BeZnSiGeAs4 in C2
functional: r2SCAN meta-GGA
density: 4.763 g/cm³
mean nearest-neighbor separation: 2.335 Å
unit-cell parameter a: 7.783 Å
b lattice parameter: 10.93 Å
lattice constant c: 12.31 Å
interaxial angle β in the conventional cell: 108.4 °